| Crystal | Space group | Case | Theory | Remark | Result | experiment |
|---|---|---|---|---|---|---|
| monoclinic Rh2IrTe6 | No. 12 | - | DFT (r2SCAN) | - | density ρ 8.90 g/cc; energy above the convex hull of competing phases 0 meV per atom; cohesive energy per atom 3.94 eV per atom; electronic DOS g(EF) 0.17 per eV per atom | - |
| trigonal Fe2Al(11-20) | No. 164 | slab: large | DFT (r2SCAN) | - | r²SCAN adsorption energy of H -0.85 eV; r2SCAN-calculated adsorption energy E_ads for CH3 0.21 eV; r2SCAN adsorption energy of H relative to that of CH3 -1.06 eV | - |
| trigonal MgZn4Se5 | No. 156 | - | r²SCAN+rVV10 | - | E_f -0.94 eV per atom | - |
| HfIr3 | Pm-3m | (111) surface | DFT (r2SCAN) | - | r²SCAN adsorption energy of H -0.878 eV | - |
| PtSi2 | Pnnm | (101) surface | PET-MAD, on structures that it relaxed and DFT didn't | on (101), next to Pt | dissociative adsorption barrier of gas-phase H2 (MLIP, on MLIP-relaxed structures) 0.48 eV; energy of the H2 dissociation transition state, optimised and evaluated with a machine-learned interatomic potential 0.48 eV | - |
| tetragonal Sc3S4 | No. 139 | - | r²SCAN+rVV10 | - | net magnetization 0.00 μ_B/atom | - |
| orthorhombic CaRuSn2 | No. 63 | - | DFT (r2SCAN) | - | B0 77 GPa | - |
| monoclinic Cd5TeS4 | No. 8 | - | hybrid DFT (HSE06) | - | volume per atom 27.3 A^3/atom | - |
| Zn2SiO4 | I-42d | interstitial Cu | r²SCAN, against HSE06's band edges | - | ionisation energy of the defect's deepest level with respect to the closer band edge 1.49 eV | - |
| monoclinic TiSn9O20 | No. 12 | - | HSE06 with spin-orbit coupling where it matters, over all directions | - | effective mass of electrons 0.27 m₀ | - |
| tetragonal In4As3S(102) | No. 121 | - | r²SCAN+rVV10 | - | work function 4.06 eV | - |
| tetragonal AgCd2AlS4 | No. 121 | - | hybrid DFT (HSE06) | - | calculated smallest direct gap 2.50 eV; calculated Eg (with SOC) 2.46 eV | - |
| LaPd2Al2 | P4/nmm | (101) surface | r²SCAN+rVV10 | - | work function 3.19 eV | - |
| Au5Sn | R32 | - | DFT (PBEsol) | - | E_f -0.06 eV per atom | formation enthalpy -34.8 kJ/mol (ζ′, hcp) |
| CuCdGaS3 | P-4 | - | DFT (r2SCAN) | - | E_f -0.72 eV per atom | - |
| Ra2HoBiO6 | Fm-3m | elements: metals | DFT (r2SCAN) | - | lowest antisite pair formation energy 1.86 eV | - |
| tetragonal MgCdZn2S4 | No. 121 | - | hybrid DFT (HSE06) | - | calculated smallest direct gap 3.22 eV; calculated Eg (with SOC) 3.19 eV | - |
| LaY3S6 | P21/m | - | DFT (r2SCAN) | - | net magnetization 0.00 μ_B/atom | - |
| cubic Fe7InN2 | No. 225 | interstitial oxygen | DFT (r2SCAN) | with a doubt in its output | interstitial oxygen binding energy 1.46 eV | - |
| RuIn3 | P42/mnm | - | r²SCAN+rVV10 | - | density ρ 8.33 g/cc; energy above the convex hull of competing phases -217 meV per atom; cohesive energy per atom 3.89 eV per atom | - |
| Ga2SbP | P-4m2 | - | hybrid DFT (HSE06) | - | E_f -0.31 eV per atom | - |
| orthorhombic OsMo7S16 | No. 38 | - | r²SCAN+rVV10 | - | B0 56 GPa | - |
| InGeS3 | P-31m | - | the study of doping limits (r²SCAN+rVV10, against HSE06's band edges) | - | CBM energy minus n-type Fermi-level pinning energy -0.13 eV | - |
| triclinic Sc7W12TcO48 | No. 1 | - | DFT (r2SCAN) | - | E_f -2.69 eV per atom | - |